| Compound | Space group | Functional | Remark | Result |
|---|---|---|---|---|
| thallium silicide (Tl3Si26) | P-3m1, trigonal | r2SCAN+rVV10 | with most of the surface rearranged | area-averaged γ of the equilibrium crystal shape (ECS) 0.81 J/m^2; Wulff area ratio A_{hkl}/A_total for the dominant form 63 %; flatness of the equilibrium crystal habit 3.4; elongation ratio of the Wulff shape 1; ΔEf (5 nm particle) 0.222 eV atom⁻¹ |
| Ag1 P3 S6 Zr6 | P-31m, trigonal | DFT-r2SCAN | - | E_f -1.54 eV atom⁻¹ |